DFT results

With r2SCAN+rVV10, we obtain for orthorhombic SnSeS [No. 62] a bulk modulus of 51 GPa. Calculations on monoclinic scandium zirconium tungsten nitride (Sc5Zr2WN8) [No. 12] with DFT-PBEsol yield a theoretical band gap of 0.00 eV. Calculations on ScNb3C3 [Pm-3m] with DFT (r2SCAN) yield a volume of 12.8 Å³/atom. With HSE06 with spin-orbit coupling, we obtain for trigonal Be12GeSi8B3C9N3 [No. 157] a theoretical band gap of 1.20 eV. Calculations on rocksalt HfN with DFT-PBEsol yield a density of 14.02 g/cm³, an energy above competing phases of 19 meV/atom and a states at Fermi level of 0.30 per eV per atom. Measurements on HfN (Fm-3m) find a density of 13.84 g/cm³ (fcc, theoretical density). With DFT (r2SCAN), we obtain for H at an interstitial site (H_i) in orthorhombic TcMo2Ge3Si3 [No. 62] a binding energy of one added H atom of -1.30 eV, a volume that one added H atom takes up of 3.5 Å³ and a change of the cell's net moment with one H atom added of 0.00 μB. With r2SCAN+rVV10, we obtain for the (0001) face of rhombohedral sodium titanium oxide (NaTi5O4) [No. 166] a surface energy of 1.10 J/m2. Calculations on Ni3In2Sb [P6/mmm] with DFT (r2SCAN) yield a density of 8.57 g/cm³, an energy above competing phases of 74 meV/atom, a cohesive energy of 3.72 eV/atom and a states at Fermi level of 0.53 per eV per atom. With a hydrogen-like model (on r2SCAN+rVV10's band mass), we obtain for interstitial H in CaSnO3 [Pnma] (remark: a hydrogen-like estimate) an interstitial hydrogen's donor level below the conduction-band bottom, by DD-RSH-CAM of 0.02 eV and a defect's deepest level by DD-RSH-CAM, from the nearer band edge of 0.02 eV. With r2SCAN+rVV10, we obtain for tetragonal mercury beryllium tin telluride (Hg7Be8SnTe16) [No. 81] an energy of formation of -0.27 eV/atom. Calculations on a (001)-oriented monoclinic Ir8B8I surface [No. 12] with DFT (r2SCAN) yield a surface energy of 0.02 J/m2. Calculations on orthorhombic niobium iron germanide (NbFe6Ge6) [No. 71] with DFT (r2SCAN) yield an energy of formation of -0.09 eV/atom. With optB86b-vdW, we obtain for DyLuCu2O4 [R-3m] a volume of 15.0 Å³/atom. With DFT (r2SCAN), we obtain for triclinic Mo6Y11Ba18SbO54 [No. 2] a theoretical band gap of 0.19 eV. Calculations on orthorhombic zinc gallium tin nitride (ZnGa2SnN4) [No. 31] with hybrid DFT (HSE06) yield a theoretical least direct gap of 2.08 eV and a theoretical band gap with spin-orbit coupling of 2.08 eV. With DFT (r2SCAN), we obtain for Bi2Hf24Zr11Ge11O96 [C2] a density of 8.41 g/cm³, an energy above competing phases of 27 meV/atom and a cohesive energy of 6.92 eV/atom. Calculations on the (311) surface of Pb2TiO6 [Pbcn] with band alignment in G0W0 (on r2SCAN's bands) yield an ionisation energy by G0W0 at the most stable face of 8.57 eV and an electron affinity by G0W0 of 6.59 eV. With r2SCAN+U, we obtain for KGdZn6Ni12O32 [Cm] a volume of 10.2 Å³/atom. Calculations on orthorhombic actinium telluride (AcTe3) [No. 63] with r2SCAN+D4 yield an energy of formation of -1.24 eV/atom. With r2SCAN+rVV10, we obtain for zincblende AlAs a net moment of 0.00 μB/atom. With hybrid DFT (HSE06), we obtain for triclinic aluminum niobium oxide (Al4Nb3O14) [No. 2] a theoretical least direct gap of 1.92 eV. With DFT (r2SCAN), we obtain for trigonal IrSc5Bi6Te6O36 [No. 150] a density of 6.89 g/cm³, an energy above competing phases of 22 meV/atom and a cohesive energy of 4.71 eV/atom. With r2SCAN+rVV10, we obtain for monoclinic Cd3Bi2OF10 [No. 5] a bulk modulus of 96 GPa. Calculations on CuScS2 [P3m1] with r2SCAN+rVV10 yield a net moment of 0.00 μB/atom.